Calculated properties

With DFT (r2SCAN), we obtain for K₃AgCr₂O₈ (P3̄m1, no. 164) (remark: has imaginary modes) a phonon ω_min (imaginary modes negative) of -39 cm^-1, a maximum phonon frequency of 1025 cm^-1 and a frequency of the highest longitudinal optical (LO) mode at the Γ point of 1025 cm^-1.

With r2SCAN+rVV10, we obtain for AlTaS₄ (P2/m, no. 10) (remark: has imaginary modes) a phonon ω_min (imaginary modes negative) of -153 cm^-1.

With DFT (r2SCAN), we obtain for NaCl₃ (Pnma, no. 62) (remark: has imaginary modes) a phonon ω_min (imaginary modes negative) of -33 cm^-1, a maximum phonon frequency of 390 cm^-1 and a frequency of the highest longitudinal optical (LO) mode at the Γ point of 390 cm^-1.

With r2SCAN+rVV10, we obtain for Bi₂S₃ (C2/m, no. 12) (remark: has imaginary modes) a phonon ω_min (imaginary modes negative) of -11 cm^-1, a maximum phonon frequency of 295 cm^-1 and a frequency of the highest longitudinal optical (LO) mode at the Γ point of 295 cm^-1.

With r2SCAN+rVV10, we obtain for Sr₂SnTe₃ (Immm, no. 71) (remark: has imaginary modes) a phonon ω_min (imaginary modes negative) of -59 cm^-1, a maximum phonon frequency of 162 cm^-1 and a frequency of the highest longitudinal optical (LO) mode at the Γ point of 162 cm^-1.

Calculations on Bi₂Ti₂O₇ (C2/m, no. 12) with DFT (r2SCAN) (remark: has imaginary modes) yield a phonon ω_min (imaginary modes negative) of -36 cm^-1, a maximum phonon frequency of 871 cm^-1 and a frequency of the highest longitudinal optical (LO) mode at the Γ point of 871 cm^-1.

With r2SCAN+U, we obtain for CuMnP₂O₇ (C2, no. 5) (remark: has imaginary modes) a phonon ω_min (imaginary modes negative) of -52 cm^-1, a maximum phonon frequency of 1194 cm^-1 and a frequency of the highest longitudinal optical (LO) mode at the Γ point of 1194 cm^-1.

With r2SCAN+rVV10, we obtain for PdH₆C₄O₄ (P2₁/m, no. 11) (remark: has imaginary modes) a phonon ω_min (imaginary modes negative) of -114 cm^-1 and a maximum phonon frequency of 3181 cm^-1.

With DFT (r2SCAN), we obtain for Ca₄LaO(BO₃)₃ (Cm, no. 8) (remark: has imaginary modes) a phonon ω_min (imaginary modes negative) of -38 cm^-1, a maximum phonon frequency of 1354 cm^-1 and a frequency of the highest longitudinal optical (LO) mode at the Γ point of 1354 cm^-1.

With DFT (r2SCAN), we obtain for CuMg₆ZnO₈ (P4/mmm, no. 123) (remark: has imaginary modes) a phonon ω_min (imaginary modes negative) of -546 cm^-1.

Calculations on YNbO4 (C2/m) with DFT (r2SCAN) (remark: has imaginary modes) yield a phonon ω_min (imaginary modes negative) of -50 cm^-1, a maximum phonon frequency of 961 cm^-1 and a frequency of the highest longitudinal optical (LO) mode at the Γ point of 961 cm^-1.

With DFT (r2SCAN), we obtain for Bi₂(CO₃)₃ (I2₁3, no. 199) (remark: has imaginary modes) a phonon ω_min (imaginary modes negative) of -55 cm^-1, a maximum phonon frequency of 1528 cm^-1 and a frequency of the highest longitudinal optical (LO) mode at the Γ point of 1526 cm^-1.